Calculated properties

Q: What does r2SCAN ΔSCF on r2SCAN+rVV10 geometries give for a C atom (bonded to H, 2 C and Ru; one of 7 alike) of intact adsorbed Ru(EtCp)2 on hydroxylated m-ZrO2(-111) slab with 4.5 bridge-bonded OH per nm² of surface (coverage 0.75 per nm²) (remark: not checked against measurements)?
A: The core-level C 1s binding-energy shift (relative to C bonded to H, 2 C and Ru in gaseous Ru(EtCp)2, a mean over 7 such atoms) is -0.46 eV, the initial-state part of the C 1s shift (relative to C bonded to H, 2 C and Ru in gaseous Ru(EtCp)2, a mean over 7 such atoms) is 0.44 eV and the final-state (screening) part of the C 1s shift (relative to C bonded to H, 2 C and Ru in gaseous Ru(EtCp)2, a mean over 7 such atoms) is -0.90 eV.

Q: What does r2SCAN+rVV10 give for the reaction Sn(OiPr)* + 3 F* → Sn vacancy + SnF3(OiPr)(g) at a top Sn atom (originally bonded to 5 O and 1 F) on fluorinated rutile SnO2(110) surface with F coverage of 9.3 nm⁻² (1.29 nm² cell) (remark: not checked against measurements; a state may be metastable; sensitive to the slab's thickness)?
A: The desorption energy of the volatile etch product is 5.95 eV.

Task: estimate the HSE06 on r2SCAN geometries result for Ta substituting for Si at the Si core of a 30° Shockley partial in silicon carbide in F-43m (Burgers vector 1/6⟨112⟩, line along ⟨110⟩, glide plane (111), core structure: glide set, with its core atoms paired along the line, one defect per 12.3 Å of line) (remark: not checked against measurements).
Answer: stable q (core site, EF − EV = Eg/2) 1 e, stable q (bulk site, EF − EV = Eg/2) 1 e and Fermi level above the bulk VBM at which the defect at the core changes between charge states +1 and 0 2.19 eV

Task: estimate the PBEsol on HSE06 geometries result for the F-vacancy pair (F_O–v_O) in alpha-quartz germania in P3121 (charge 0, spin 1/2, about C1 symmetry, nucleus: Ge with 3 O at 1.78 to 1.79 Å, with the most spin) (remark: this charge is never the stable one; the isotropic part lacks core polarization).
Answer: isotropic hyperfine coupling A_iso of the ⁷³Ge nucleus -503 MHz and ⁷³Ge axial hyperfine parameter b (defined by A∥ = a + 2b) -9.83 MHz

Q: What does optB88-vdW//rev-vdW-DF2 give for atomic hydrogen on the Ni-terminated (100) surface of δ-Ni2Si (lattice axes b < a < c), precovered with 3.8 SiCl per nm² (1.05 nm² cell) (remark: the same calculation in rev-vdW-DF2 missed its lab check on clean surfaces)?
A: The formation energy E_f with respect to gaseous H2 is -0.27 eV and the adsorption energy relative to that on the clean surface (positive = destabilized) is -0.05 eV.

Task: estimate the DFT-PBEsol result for the band of the Hf-O stretch of O bonded to C and Hf (mixed with the skeletal bend at O bonded to C and Hf; one mode per cell) at the reacting site after the step O-HfCl3* + glycol → O-HfCl2(OCH2CH2OH)* + HCl (earlier: HfCl4 binds at O-H and loses Cl as HCl) on OH-terminated α-cristobalite SiO2(101) with 4.9 single Si-OH groups per nm² (1.6 nm² cell) (remark: such values missed their lab check in r2SCAN+rVV10; another conformer than in r2SCAN+rVV10; the product may have lower forms).
Answer: harmonic frequency 529 cm-1

Q: What does LAK on r2SCAN geometries give for an O atom (bonded to 3 Ga; 1.46 Å from the defect) at an O vacancy (charge +2; the missing O was bonded to 3 Ga; nearest metals Ga at 1.7 Å, Ga at 2.1 Å, Ga at 2.2 Å, Ga at 2.5 Å and Ga at 3.3 Å) in amorphous In-Ga oxide (In:Ga = 1:5) (remark: such values missed their lab check; a learned potential made the glass)?
A: The C_Q(¹⁷O) is 5.34 MHz.

Task: estimate the rev-vdW-DF2 result for the reaction Sc(N(CH3)2)* + H* → Sc* + HN(CH3)2* on Sc/Si-terminated ScSi(010) (axes c < a < b) (remark: the saddle is only one stage's, and another may be higher; DFT didn't follow the whole path).
Answer: scandium-nitrogen distance in the activated complex (bond being broken) 2.21 Å, TS N···H distance (bond formation) 1.33 Å, abs(ν_imag) at the TS, rigid slab 1161 cm-1, net QTAIM charge on the adsorbate in the transition state -0.05 e and ZPE correction to Ea,fwd 0.00 eV

Task: estimate the rev-vdW-DF2 result for N2 adsorbed on the (0001) surface of Ru precovered with 1.9 chd per nm² (1.59 nm² cell, chd: 1,3-cyclohexadiene).
Answer: d(N_ads–Ru_surf), shortest 1.94 Å and N-N bond length of the adsorbed species 1.13 Å

Task: estimate the HISS result for the B_C–H complex near the interface between SiO2 and the polar faces of 4H-SiC (1.3 Å into the 4H-SiC from interface 1, the Si face, (0001), of 4H-SiC against SiO2) (remark: one site in one model; its depth differs with its charge; not checked against measurements).
Answer: dissociation energy for release of a free H atom, defect charge q = 0 in both initial and final states 3.40 eV, binding energy relative to an isolated H atom (positive if bound) with the Fermi level at the 4H-SiC valence band maximum 3.71 eV, H removal energy referenced to the free atom at EF = (Ec + Ev)/2 of 4H-SiC (positive if bound) 2.47 eV and energy released on binding a free H atom with the Fermi level at the bottom of the 4H-SiC conduction band 0.64 eV

Task: estimate the ωB97M-V/SMD//B3LYP-D4 result for the third transition state in the aqueous cleavage of the Si-N bond of Si(SiH3)2(NH2)-NHSiH3 (a cluster model of silicon-rich nitride) by HF2⁻ (3 further explicit waters, etchant at 1 mol/L, associative path; at this point: H transfer).
Answer: Si-N Wiberg bond order (bond to the leaving group) 0.51, IAO net charge q(Si) of the central atom 1.22 e and leaving-nitrogen IAO charge -1.04 e

Task: estimate the ωB97M-V/C-PCM//B3LYP-D4 result for the H3O⁺-assisted cleavage of the Si–N bond of SiF3-NHSi(NH2)3 (a Si3N4 model cluster) by HF in water (3 further explicit waters, etchant at 1 mol/L, its parts already together, associative path) (remark: this method missed its lab check; the change with temperature is unreliable; ωB97M-V's Si-N barriers are far below those from measured etch rates).
Answer: base-10 logarithm of the per-bond Eyring rate in s⁻¹ at 80 °C and a pre-associated etchant concentration of 1 mol L⁻¹ 6.0